Calculated properties

crystal  space group  system  theory  remark  result
baddeleyite-type HfO₂  -  sulfur substitutional on oxygen (SO), 3-fold Hf-coordinated O site, mean distance 2.08 Å, total magnetic moment 0 μB for q = +6 and 1 μB for q = +5, metastable configuration for q = +5  DD-r2SCAN  it has rearranged away from the named sites; the same atoms are lower as another defect; one charge is never the lowest (negative U); an unsure charge correction; the carrier changes its orbital on the way; from an extrapolated curve; such barriers missed their lab check, and real ones can be far lower  classical electron capture barrier at charge +6 from the configuration coordinate diagram 0.58 eV
InGaZnO₄  P2/m, #10  zinc vacancy (VZn), ordered-cation model, N↑ − N↓ equivalent to 1 μB at q = +1 and 0 μB at q = 0  HSE06  one charge is never the lowest (negative U); the carrier changes its orbital on the way; such barriers missed their lab check, and real ones can be far lower  classical electron capture barrier at charge +1 from the configuration coordinate diagram 0.00 eV; Marcus activation energy for electron capture by the defect in charge state +1 0.02 eV; activation barrier for capture of a hole at charge 0, Marcus model 0.00 eV
α-Ge  -  substitutional niobium impurity (NbGe), total magnetization (μB): 1 for q = 0, 2 for q = -1  HISS  from an extrapolated curve; such barriers missed their lab check, and real ones can be far lower  hole capture barrier E_b (classical, CCD, initial charge state q = -1) 0.43 eV
monoclinic Ga₂O₃  -  nitrogen substitutional on oxygen (NO), 3-fold Ga-coordinated O site, mean distance 1.87 Å, total magnetic moment 1 μB for q = +2 and 0 μB for q = +1, metastable configuration for q = +2  HISS  the carrier changes its orbital on the way; such barriers missed their lab check, and real ones can be far lower  classical electron capture barrier at charge +2 from the configuration coordinate diagram 1.70 eV; Marcus activation energy for electron capture by the defect in charge state +2 2.27 eV
diamond cubic Si  Fd-3m, #227  substitutional silver impurity (AgSi), total magnetization (μB): 1 for q = 0, 2 for q = -1  DD-r2SCAN  the spin is unsure; from an extrapolated curve; such barriers missed their lab check, and real ones can be far lower  classical electron capture barrier at charge 0 from the configuration coordinate diagram 1.85 eV
wurtzite ZnO  P63mc  K on Zn's site, net spin 1 μB at charge 0 and 0 μB at charge -1  DD-r2SCAN  such barriers missed their lab check, and real ones can be far lower  classical electron capture barrier at charge 0 from the configuration coordinate diagram 0.42 eV
wurtzite GaN  -  oxygen interstitial (Oᵢ), μ_tot(q = -1) = 1 μB, μ_tot(q = -2) = 0 μB, q = -2 in a metastable atomic configuration  HISS  one charge is never the lowest (negative U); such barriers missed their lab check, and real ones can be far lower  classical electron capture barrier at charge -1 from the configuration coordinate diagram 0.03 eV; Marcus activation energy for electron capture by the defect in charge state -1 0.02 eV; hole capture barrier E_b (classical, CCD, initial charge state q = -2) 1.28 eV; activation barrier for capture of a hole at charge -2, Marcus model 0.40 eV
alpha-quartz SiO₂  -  magnesium-hydrogen pair (Mg_Si–Hᵢ), μ_tot(q = +1) = 0 μB, μ_tot(q = 0) = 1 μB, q = +1 in a metastable atomic configuration  r2SCAN  it has rearranged away from the named sites; one vibration describes it poorly; such barriers missed their lab check, and real ones can be far lower  hole capture barrier E_b (classical, CCD, initial charge state q = 0) 1.67 eV